Calculated properties

- YPtZn4 (space group Cmcm): r2SCAN meta-GGA average Y Bader charge 1.70 e, average Pt Bader charge -1.36 e, average Zn Bader charge -0.09 e
- Zr5Ni4P4 (space group I4/m): r2SCAN meta-GGA average Zr Bader charge 1.27 e, average Ni Bader charge -0.13 e, average P Bader charge -1.46 e
- CaCuSn3 (space group Cmmm): r2SCAN meta-GGA average Ca Bader charge 1.40 e, average Cu Bader charge -0.42 e, average Sn Bader charge -0.33 e
- FeIr (space group Cm): r2SCAN meta-GGA average Fe Bader charge 0.64 e, average Ir Bader charge -0.64 e
- Sr4Nb2O9 (space group P1): r2SCAN meta-GGA average Sr Bader charge 1.61 e, average Nb Bader charge 2.82 e, average O Bader charge -1.34 e
- CaSc2Pd2 (space group P4/mbm): r2SCAN meta-GGA average Ca Bader charge 1.18 e, average Sc Bader charge 1.48 e, average Pd Bader charge -2.07 e
- C28H34Cl4Cu2N4O2 (space group P1): r²SCAN+rVV10 average N Bader charge -1.30 e, average H Bader charge 0.10 e, average Cu Bader charge 1.07 e, average C Bader charge 0.16 e, average O Bader charge -1.22 e, average Cl Bader charge -0.64 e
- vanadium(IV) carbonate (V(CO3)2) (space group C2/c): r²SCAN+U average V Bader charge 2.32 e, average C Bader charge 2.43 e, average O Bader charge -1.20 e
- LaMn4O(BO3)3 (space group Cm): r²SCAN+U average La Bader charge 2.16 e, average Mn Bader charge 1.56 e, average B Bader charge 2.40 e, average O Bader charge -1.56 e
- HgB4O6F2 (space group P-1): r2SCAN meta-GGA average Hg Bader charge 1.29 e, average B Bader charge 2.45 e, average O Bader charge -1.57 e, average F Bader charge -0.85 e
- La4Co3Ga16 (space group P4/mmm): r2SCAN meta-GGA average La Bader charge 1.28 e, average Co Bader charge -0.47 e, average Ga Bader charge -0.23 e
- Fe2Pt (space group P63/mmc): r2SCAN meta-GGA average Fe Bader charge 0.37 e, average Pt Bader charge -0.73 e